{"compound": "Ga₈Se₅S₃", "space_group": "P3m1", "system": "(0001) in-plane biaxial strain of +1%", "method": "r2SCAN+D3(BJ)", "energy relative to the unstrained cell [meV/atom]": 1.760}
{"compound": "barium copper silver antimonide Ba₂CuAgSb₂", "space_group": "P-6m2", "system": "[11-20] axis strained by +2%, remaining dimensions unchanged", "method": "PET-MAD-S 1.6 (machine-learned potential)", "energy relative to the unstrained cell [meV/atom]": 3.547, "uniaxial stress, positive in tension [GPa]": 1.790}
{"compound": "CrFe₅Al₂ intermetallic", "space_group": "I4/mmm", "system": "[001] axis strained by +2.4%, remaining dimensions unchanged", "method": "PET-OMat-S (machine-learned potential)", "energy relative to the unstrained cell [meV/atom]": 4.370, "uniaxial stress, positive in tension [GPa]": 4.857}
{"compound": "Hf2Zr3N4", "space_group": "P-3m1", "system": "+1.5% biaxial strain in the (0001) plane", "method": "SevenNet-l3i5 (machine-learned potential)", "energy relative to the unstrained cell [meV/atom]": 7.292, "mean in-plane stress, positive in tension [GPa]": 5.737}
{"compound": "Zn3V2O8", "space_group": "R-3m", "system": "-1% biaxial strain in the (0001) plane", "method": "DFT (r2SCAN)", "energy relative to the unstrained cell [meV/atom]": 1.537, "mean in-plane stress, positive in tension [GPa]": -2.262}
{"compound": "Ag₂GeS₃", "space_group": "Cmc2₁", "system": "(100) in-plane biaxial strain of +1.6%", "method": "SevenNet-l3i5 (machine-learned potential)", "energy relative to the unstrained cell [meV/atom]": 2.016, "mean in-plane stress, positive in tension [GPa]": 0.844}
{"compound": "cadmium zinc oxide CdZn₄O₅", "space_group": "I4/mmm", "system": "(001) in-plane biaxial strain of -1%", "method": "MACE-MPA-0 (machine-learned potential)", "energy relative to the unstrained cell [meV/atom]": 1.251, "mean in-plane stress, positive in tension [GPa]": -1.897}
{"compound": "Ru₂NiCuAl₂ intermetallic", "space_group": "P4mm", "system": "uniaxial strain ∥ [100]: -1%", "method": "MACE-MPA-0 (machine-learned potential)", "energy relative to the unstrained cell [meV/atom]": 0.663, "uniaxial stress, positive in tension [GPa]": -1.649}
{"compound": "stannite Cu2CdSnSe4", "space_group": "I-42m", "system": "+4.5% shear strain between [100] and [001]", "method": "PET-MAD-S 1.6 (machine-learned potential)", "energy relative to the unstrained cell [meV/atom]": 4.625, "shear stress [GPa]": 1.329}
{"compound": "tetragonal Sr₃Ru₂O₇", "system": "shear strain of +3.6% between the [110] and [001] directions", "method": "CHGNet 0.3.0 (machine-learned potential)", "energy relative to the unstrained cell [meV/atom]": 1.814, "shear stress [GPa]": 1.250}
{"compound": "BiOF", "space_group": "R-3m", "system": "shear strain of +1.5% between the [1-100] and [0001] directions", "method": "rVV10", "energy relative to the unstrained cell [meV/atom]": 0.399, "shear stress [GPa]": 0.541}
{"compound": "calcium titanate-type MgAl₂O₄", "system": "(001) in-plane biaxial strain of +1.2%", "method": "DFT-PBEsol", "energy relative to the unstrained cell [meV/atom]": 3.335, "mean in-plane stress, positive in tension [GPa]": 5.144}
{"compound": "RuCuAl₄ intermetallic", "space_group": "P4/mmm", "system": "(001) in-plane biaxial strain of +1.5%", "method": "DFT-PBEsol", "remark": "doubtful", "energy relative to the unstrained cell [meV/atom]": 3.464}
{"compound": "strontium zirconium bismuth oxide Sr₂ZrBiO₆", "space_group": "P2₁/c", "system": "uniaxial strain ∥ [010]: +1.5%", "method": "MACE-MPA-0 (machine-learned potential)", "energy relative to the unstrained cell [meV/atom]": 1.578, "uniaxial stress, positive in tension [GPa]": 2.234}
{"compound": "Ru6In5Sn", "space_group": "Cmmm", "system": "-1% biaxial strain in the (001) plane", "method": "MACE-MPA-0 (machine-learned potential)", "energy relative to the unstrained cell [meV/atom]": 2.551, "mean in-plane stress, positive in tension [GPa]": -2.430}
{"compound": "Hf2SnS5Se", "space_group": "P3m1", "system": "+1.5% biaxial strain in the (0001) plane", "method": "PET-OMat-S+D3(BJ) (machine-learned potential)", "energy relative to the unstrained cell [meV/atom]": 5.010, "mean in-plane stress, positive in tension [GPa]": 2.318}
{"compound": "Ti₂FeCo₂ intermetallic", "space_group": "Immm", "system": "uniaxial strain ∥ [001]: +2%", "method": "EAM (force field)", "energy relative to the unstrained cell [meV/atom]": 2.515, "uniaxial stress, positive in tension [GPa]": 2.845}
{"compound": "Ba₂IrAu intermetallic", "space_group": "R3m", "system": "(0001) in-plane biaxial strain of +2.4%", "method": "SevenNet-l3i5 (machine-learned potential)", "energy relative to the unstrained cell [meV/atom]": 14.57, "mean in-plane stress, positive in tension [GPa]": 2.325}
{"compound": "gamma′-NbCo₃", "system": "uniaxial strain ∥ [001]: +1.6%", "method": "PET-MAD-S 1.6 (machine-learned potential)", "energy relative to the unstrained cell [meV/atom]": 2.552, "uniaxial stress, positive in tension [GPa]": 4.409}
{"compound": "PtIn₂GeO₆", "space_group": "R3", "system": "uniaxial strain ∥ [0001]: +1.2%", "method": "DFT-PBEsol", "energy relative to the unstrained cell [meV/atom]": 0.462, "uniaxial stress, positive in tension [GPa]": 1.185}
{"compound": "CuGa₂PS₂", "space_group": "I-4m2", "system": "uniaxial strain ∥ [001]: +1.5%", "method": "MACE-MPA-0 (machine-learned potential)", "energy relative to the unstrained cell [meV/atom]": 0.661, "uniaxial stress, positive in tension [GPa]": 0.718}
{"compound": "wurtzite-stannite Cu₂HgGeS₄", "system": "(010) in-plane biaxial strain of +1.5%", "method": "MACE-MPA-0 (machine-learned potential)", "energy relative to the unstrained cell [meV/atom]": 2.924, "mean in-plane stress, positive in tension [GPa]": 1.514}
{"compound": "WRu2Ni3Al4", "space_group": "P4mm", "system": "+3% uniaxial strain along [110]", "method": "PET-OMat-S (machine-learned potential)", "energy relative to the unstrained cell [meV/atom]": 7.730, "uniaxial stress, positive in tension [GPa]": 6.348}
{"compound": "AuSbO₂", "space_group": "R-3m", "system": "(0001) biaxial strain, ε_∥ = -3%, ε_⊥ = 0", "method": "AM05", "energy relative to the unstrained cell [meV/atom]": 20.23, "mean in-plane stress, positive in tension [GPa]": -6.584}